Calculated properties

crystal, space group, case, method, remark, result
Na2Ba3O4, #164, -, r²SCAN+rVV10, -, V/N 18 Å³/atom
EuBO3, R-3c, -, r²SCAN, -, enthalpy of formation -3.0 eV/atom
OsIr2, #63, (100) facet, r²SCAN+rVV10, -, E_surf 3.7 J m-2
Rb4K4Hg3CdTe4, P4mm, (111) surface, r²SCAN+rVV10, -, E_surf 0.3 J m-2
Hf2TiN3, #139, -, r²SCAN, -, bulk modulus B_0 276 GPa
D022-TiGa3, -, -, r²SCAN, -, enthalpy of formation -0.4 eV/atom
W2B2C, #194, -, r²SCAN, -, V/N 10 Å³/atom
Mg2Zn5O7, P21, (10-1) surface, r²SCAN, "on (10−1), next to O and Zn", r2SCAN final-state (FS) energy of H2 split into neighbouring adsorbates -0.44 eV
MnB3, C2/m, -, r²SCAN, -, modulus of rigidity (G) 151 GPa; Young's modulus (Y) 360 GPa
Li2Pt3Cu2, #72, (010) facet, r²SCAN, -, E_surf 1.2 J m-2
ZnSnBrF3, R3m, -, optB86b-vdW, -, enthalpy of formation -1.9 eV/atom
HgIn4Te2Se, #10, (111) facet, r²SCAN+rVV10, -, WF 4.3 eV